Formula, Space group, Functional, Remark, Mixing enthalpy with respect to Fdd2 TiWSn₄ and Fdd2 TiWAl₄ [meV atom⁻¹]
TiWAl₂Sn₂, Cc, DFT (PBEsol), doubtful: the cell and its end members may not have kept one structure, 22.61